DFT results

At the DFT-PBE level, rhombohedral ordered InAs₀.₄Sb₀.₆ [R3m] (at a pressure of 2 GPa) shows a change in cell volume of -4.373 %.
According to MACE-MPA-0 (machine-learned potential), orthorhombic FePtNi₂ [Cmmm] (remark: without LO-TO splitting) has a highest-frequency Γ mode without LO–TO splitting of 259 cm^-1.